Computed values

Compound  System  Functional  ⟨d(Hf-O)⟩ to the surface before the kick [Å]  ⟨d(F-Hf)⟩ to the surface before the kick [Å]  Mean internal Hf-F bond length of the group before the kick [Å]  Group Bader charge q_Bader before recoil [e]  pre-recoil Bader charge Q_B of the Hf that receives the kick [e]  Average Bader charge on the bonded Hf neighbours prior to recoil [e]
fluorinated monoclinic HfO2(001), with 7.6 bridging F per nm²  recoil ejection of HfF2 from the surface, kick along the outward normal to the group HfF2 as a whole with ligands that it shared with its neighbours, which has 4 Hf-O and 2 F-Hf bonds to the surface and whose Hf lies 1.13 Å below the highest atom, 1.06 nm² cell at 0 K  DFT (r2SCAN)  2.05  2.12  2.10  1.14  2.63  2.66